DFT results

r²SCAN predicts that rhombohedral ZnSiAs2 (zinc silicon arsenide) in #160 has a lattice constant a of 3.956 Å, a lattice constant c of 19.28 Å, a density of 4.638 g/cm³, a mean distance to the nearest neighbour of 2.355 Å, a shortest distance from Si to its first shell of neighbours of 2.283 Å and a longest distance from Si to its first shell of neighbours of 2.486 Å. In the lab, ZnSiAs2 (chalcopyrite, I-42d) shows a density of 4.7 g/cm³.

r2SCAN+D3(BJ) gives MgZr3 in I4/mmm (+0.75% biaxial strain in the (001) plane) a mean Fermi velocity of 2.454 10⁵ m/s, an energy relative to the unstrained cell of 1.069 meV/atom and a mean in-plane stress, positive in tension of 1.082 GPa.

MS-PBEl gives hexagonal Ti2GeN in #194 a formation energy of -1.19 eV per atom.

LDA predicts that cubic MgBa2SeO6 in #225 (remark: without LO-TO splitting) has a highest zone-center phonon frequency of 678 cm⁻¹.